r2SCAN on r2SCAN+rVV10 geometries run on hydroxylated rutile SnO2(110) (OH_t 4.7 nm⁻², OH_br 4.7 nm⁻²), Ti atom (in Cl3Ti; bonded to 3 Cl, and to 2 O of the surface) of the adsorbed product of the step O-H* + TiCl4 → O-TiCl3* + HCl, adsorbate coverage of 0.78 per nm² (remark: the product may have lower forms) finished: Bader charge of Ti (ground state) = 2.12 e, Bader charge of Ti (with the core hole, counting its charge) = 1.89 e, adsorbate's gain of Bader electrons with the core hole (which overstates the charge transfer) = 0.48
r2SCAN on r2SCAN+rVV10 geometries run on uncovered (0001) face of titanium, surface Ti atom (bonded to H and 9 Ti; 0.1 Å below the adsorbate-free surface's top heavy atom; one of 2 alike) beside reacted SiMe3Cl (split into C3H7Si (on Ti), 2 × H (on Ti) and Cl (on Ti)), adsorbate coverage of 0.84 per nm² (remark: other products may be lower) finished: Bader charge of Ti (ground state) = -0.06 e, Bader charge of Ti (with the core hole, counting its charge) = -0.56 e
r2SCAN on r2SCAN+rVV10 geometries run on hydroxylated anatase TiO2(001) at a terminal OH coverage of 4.7 nm⁻², Ti atom (in Br3Ti; bonded to 3 Br, and to 2 O of the surface) of the adsorbed product of the step O-H* + TiBr4 → O-TiBr3* + HBr, adsorbate coverage of 0.78 per nm² (remark: the real surface's full reconstruction is left out; the product may have lower forms) finished: Bader charge of Ti (ground state) = 2.04 e, Bader charge of Ti (with the core hole, counting its charge) = 1.76 e, adsorbate's gain of Bader electrons with the core hole (which overstates the charge transfer) = 0.44
r2SCAN run on 4H-SiC, C self-interstitial paired with a Ti atom occupying a Si lattice site, 4H polytype, charge 0, on the Si site with 4 C at 1.88 to 1.89 Å and the C site with 4 Si at 1.89 Å, atom: Ti with 6 C at 2.01 to 2.80 Å, part of the defect finished: Bader charge of Ti (ground state) = 1.71 e
r2SCAN on r2SCAN+rVV10 geometries run on bare Si(100) p(2×2) surface with tilted dimers, Ti atom (bonded to 4 I, and to Si of the surface) of intact adsorbed TiI4, adsorbate coverage of 0.85 per nm² (remark: at best metastable, as a reacted form is lower; less sure, as electrons probably drifted into a level that the hole pulls down) finished: Bader charge of Ti (with the core hole, counting its charge) = 1.17 e, local spin moment of Ti (with the core hole) = 0.79 μB, adsorbate's gain of Bader electrons with the core hole (which overstates the charge transfer) = 0.75
r2SCAN on r2SCAN+rVV10 geometries run on bare TiN(100), surface Ti atom (bonded to 5 N, and to O of the adsorbate; 0.1 Å above the adsorbate-free surface's top heavy atom; one of 2 alike) beside intact adsorbed SO2, coverage 0.86 per nm² finished: Bader charge of Ti (ground state) = 1.98 e, Bader charge of Ti (with the core hole, counting its charge) = 1.60 e
r2SCAN run on amorphous HfO2/amorphous SiO2 stack sandwiched between TiN(001) electrodes with 1.7 additional oxygen atoms/nm², Ti atom (bonded to 5 N at 2.05 to 2.25 Å and 1 Si at 2.87 Å; 1.9 Å from the defect's centre; in the electrode's outer plane against the amorphous SiO2) at an O vacancy (2.0 Å into the amorphous SiO2 from the electrode's outer plane) in a stack (remark: one small model of the interface; the stack has a lower, rebuilt form) finished: Bader charge of Ti (ground state) = 1.88 e
r2SCAN on r2SCAN+rVV10 geometries run on pristine (001) facet of C54-type TiSi2, surface Ti atom (bonded to 7 Si, and to N of the adsorbate; 0.1 Å below the adsorbate-free surface's top heavy atom) beside intact adsorbed NH, adsorbate coverage of 0.64 per nm² (remark: the thin slab distorts; the surface is metastable, as it has a lower form) finished: Bader charge of Ti (ground state) = 1.22 e, Bader charge of Ti (with the core hole, counting its charge) = 0.82 e
r2SCAN run on o-phase Hf0.5Zr0.5O2 MIM stack with TiN(111) as both electrodes, Ti atom (bonded to 3 N at 2.04 to 2.10 Å and 2 O at 2.12 to 2.19 Å; 3.8 Å from the defect's centre; in the electrode's outer plane that the polarization points towards) at Cl on O's site (1.6 Å into the orthorhombic Hf0.5Zr0.5O2 from the electrode's outer plane that the polarization points towards) in a stack (remark: one small model of the interface; includes a wider rearrangement of the stack; atoms move off their sites; the stack's own moments are left out) finished: Bader charge of Ti (ground state) = 1.59 e
r2SCAN on r2SCAN+rVV10 geometries run on uncovered (110) face of tantalum, Ti atom (in Cl2Ti; bonded to 2 Cl, and to 3 Ta of the surface) of the adsorbed product of the step TiCl3* → TiCl2* + Cl* (earlier: TiCl4 dissociates at its bond to Cl), adsorbate coverage of 0.81 per nm² (remark: may be in another magnetic state; the product may have lower forms; may include a change of magnetic state) finished: Bader charge of Ti (with the core hole, counting its charge) = 0.66 e, local spin moment of Ti (with the core hole) = 2.55 μB, adsorbate's gain of Bader electrons with the core hole (which overstates the charge transfer) = 1.22
r2SCAN on r2SCAN+rVV10 geometries run on amorphous InGaZnO4 surface with OH at an areal density of 6.9 nm⁻², Ti atom (in Cl2HOTi; bonded to O and 2 Cl, and to 2 O of the surface) of the adsorbed product of the step O-TiCl3* + H2O → O-TiCl2(OH)* + HCl (earlier: TiCl4 binds at O-H and loses Cl as HCl), adsorbate coverage of 0.86 per nm² (remark: one small patch, and a learned potential made the glass; the surface is metastable, as it has a lower form; the product may have lower forms) finished: Bader charge of Ti (ground state) = 2.18 e